Computed values

Crystal & Space group & System & Functional & Remark & Result \\
\hline
N8 Sc7 Y1 & P2/m & -1.5% biaxial strain in the (001) plane & DFT-r2SCAN & - & computed smallest direct gap 0.209 eV \\
InGa2Al3N6 & P3m1 & - & WC & - & computed band gap 1.12 eV \\
Al2 Ge2 K1 La1 & Pmm2 & - & DFT (LDA) & - & density of states within about 0.2 eV of the Fermi level 0.442 states/eV per atom \\
Pb2HfTiO6 & Pmm2 & - & SevenNet-l3i5 (machine-learned potential) & - & lowest optical phonon at the zone centre (negative if imaginary) -70.55 cm⁻¹ \\
As2 Mn1 Nb1 & P$\bar{3}$m1 & - & DFT-PBEsol & - & density of states within about 0.2 eV of the Fermi level 0.601 states/eV per atom; mean Fermi velocity 3.017 10⁵ m/s; spin polarisation near the Fermi level -19.81 %; largest spin moment on one atom 2.195 μB \\
Hf2 N4 Ti1 V1 & P2/m & - & SCAN & doubtful: it includes the strain energy of another functional's geometry & formation energy -1.81 eV/atom \\
Cu2 Pd5 & C2/m & +5.4% shear strain between [100] and [010] & DFT-PBE & - & computed band gap 0.00 eV \\
Pb6 Se1 Te5 & C2/m & +1.2% biaxial strain in the (100) plane & GFN1-xTB (tight binding) & - & energy relative to the unstrained cell 1.968 meV/atom; mean in-plane stress, positive in tension 0.898 GPa \\
Al1 Mg1 Mo4 & C2/m & -1.2% biaxial strain in the (001) plane & DFT-PBEsol & - & volume 15.7 Å³/atom \\
ordered ZnS$_{0.5}$Te$_{0.5}$ & R3m & - & DFT (LDA) & - & volume 22.9 Å³/atom \\
NiCu & P-6m2 & -3% biaxial strain in the (0001) plane & PET-OMat-S (machine-learned potential) & - & volume 10.8 Å³/atom \\
Zr2Mn12As7 & P-6 & - & DFT-PBE & - & lattice constant a 9.795 Å; lattice constant c 3.579 Å \\